Calculated properties

At the rev-vdW-DF2 level, the reaction NbCp(CO)4(g) + 16/3 SiH2Cl2(g) → NbSi2(s) + 10/3 SiHCl3(g) + 5/3 CH3CCH(g) + 4 CO(g) + 5/2 H2(g) + 2/3 HCl(g) (remark: this method missed its lab check, putting depositions too far uphill) shows a ΔE_rxn (electronic) of 4.53 eV, a ΔG at 200 °C with each gas at 1 bar of 0.50 eV, a ΔG at 300 °C with each gas at 1 bar of -0.27 eV and a ΔG at 400 °C with each gas at 1 bar of -1.04 eV.
At the DFT (LDA) level, wurtzite AlN ((0001) film at -2% biaxial strain, single domain) (remark: not checked against measurements) shows a piezoelectric coefficient e33 of 1.30 C/m², a piezoelectric coefficient e31 of -0.77 C/m², a piezoelectric coefficient e15 of -0.51 C/m² and a thin-film piezoelectric stress constant e31,f (clamped) of -1.12 C/m².
According to hybrid DFT (HSE06), a C atom occupying a N lattice site next to a N vacancy in beta-Si₃N₄ [P6₃/m, No. 176] (charge -1, spin 1/2, on the N site with 3 Si at a mean 1.73 Å and the N site with 3 Si at a mean 1.74 Å, about Cs symmetry, nucleus: N with 3 Si at 1.72 to 1.77 Å, 4.22 Å from the atom with the most spin, mean of 2 alike) has a PAW-sphere p spin population of the atom of 0.014 electrons.
According to r²SCAN+rVV10, the reaction Si-C + NH3 → Si-NH2 + H-C of one molecule with one Si-C bond in a-SiCN:H with 21 at.% H (modeled as Si₄₆N₃₂C₂₆H₂₈) (for the bond with the lowest-lying transition state identified) (remark: barely checked against measurements; the glass is a bond-switching model; this glass's gap and easiest reactions may be those of defects; probably about 0.2 eV too low, to judge by coupled cluster on molecules) has a reaction barrier measured from the molecule's most stable state beside the bond of 0.60 eV.
At the r²SCAN+rVV10//rev-vdW-DF2 level, SiH₃ on Rh(211) (A = 1.07 nm²) (remark: the slab's lower magnetic state isn't used) shows an average formation energy per adsorbate at a coverage of 2.8 nm⁻², relative to gas-phase SiH₄ and H₂ of -3.28 eV.
At the r²SCAN-D4//ωB97X-D3(BJ) level, the dissociation of an isolated IrOF₃ molecule into IrOF₂ and F⁻ upon capture of a free electron (remark: not checked against measurements) shows a reaction threshold energy from thermochemistry at 0 K of -0.08 eV.
At the DFT (r2SCAN) level, the asymmetric 44.4° grain boundary (1 -11 5)/(-1 -1 1) (Σ21) in bcc Mo shows a largest interstitial void radius (void center to nearest nucleus) of 2.17 Å.
According to r²SCAN+rVV10, an isolated slab with 5 metal-atom layers built from bulk ferroelectric Pca21 ZrO₂ in the (111) orientation (polarization along c, HCl adsorbed on both sides, 3 per side per 46 Å² surface cell) (remark: not checked against measurements) has a parent-crystal ΔE vs. bulk monoclinic (P21/c) of 34.8 meV per cation.
At the r²SCAN+rVV10 level, (Mg, Zr)-codoped w-AlN with Mg on 8.33% and Zr on 8.33% of cation sites ((0001) thin film under +2% biaxial strain, one quasirandom Al₄₀Mg₄Zr₄N₄₈ supercell) shows an average Born effective charge of N perpendicular to the c axis of -2.61 e and a mean c-axis Born effective charge of N of -2.84 e.
At the DFT-PBEsol level, (Zn, Mo)-codoped w-AlN with Zn on 6.25% and Mo on 2.08% of cation sites (fully relaxed, single Al₄₄Zn₃MoN₄₈ SQS) (remark: the same calculation in r2SCAN+rVV10 missed its lab check) shows a kt2 (electromechanical coupling) of 7.7 %.
At the RPBE//r²SCAN+rVV10 level, the etch step (*Ge)SiI3 + I2(g) → *GeI + SiI4(g) (I2 breaking the last Si-Ge back bond) on Ge(111), with one H on each top Ge atom (1.25 nm² cell) (remark: not checked against measurements) shows a reactant adsorption energy (negative if bound) of 0.15 eV, a reaction energy from separated reactants to separated products of -1.69 eV, a reaction energy from separated reactants to adsorbed products of -1.45 eV and an energy required to desorb the volatile reaction product of -0.24 eV.
According to r²SCAN on HSE06 geometries, a Ga self-interstitial in InGaZnO₄ [P2/m, No. 10] (Ga and Zn ordered in rows, charge +2, spin 1/2, about Cs symmetry, nucleus: Ga with 5 O at 1.86 to 2.03 Å, 4.85 Å from the atom with the most spin) (remark: this charge is never the stable one; the isotropic part lacks core polarization; in a test radical the isotropic part was over 25% off the all-electron value) has a gallium-69 contact hyperfine constant of 60.3 MHz and a dipolar hyperfine coupling T(⁶⁹Ga) (A∥ = A_iso + 2T) of 0.98 MHz.